First-principles data

According to hybrid DFT (HSE06), Ag2BaS3SeSi (P1) (remark: doubtful) has a formation energy of -1.01 eV per atom.
At the DFT (LDA) level, BaYTe2F (P4/mmm) shows a formation energy of -2.32 eV per atom.
According to hybrid DFT (HSE06), Hf2Cu3Ga intermetallic (R-3m) (remark: doubtful: it includes the strain energy of another functional's geometry) has a formation energy of -0.20 eV per atom.
According to DFT (LDA), ScPt2Ga (P63/mmc) (remark: doubtful: it includes the strain energy of another functional's geometry) has a formation energy of -1.02 eV per atom.
At the DFT-PBEsol level, CaRhP (P63/mmc) shows a formation energy of -0.98 eV per atom.
According to optB88-vdW, ScZrInGa (P4mm) (remark: doubtful: it includes the strain energy of another functional's geometry) has a formation energy of -0.46 eV per atom.
According to MACE-MPA-0+D3(BJ) (machine-learned potential), BiP4Sb3Se4 (P1) has a formation energy of 0.00 eV per atom.
According to DFT (r2SCAN), LuCuCd (P63/mmc) has a formation energy of -0.21 eV per atom.
At the DFT (r2SCAN) level, indium rhodium nickel carbide (InRh2NiC) (P4/mmm) shows a formation energy of -0.16 eV per atom.
At the DFT-PBEsol level, GeSY2 (R-3m) shows a formation energy of -1.56 eV per atom.
At the DFT-PBEsol level, paramelaconite (Cu4O3) (remark: doubtful) shows a formation energy of -0.50 eV per atom.
According to DFT (LDA), AgInSeTe (I2_12_12_1) (remark: doubtful: it includes the strain energy of another functional's geometry) has a formation energy of -0.24 eV per atom.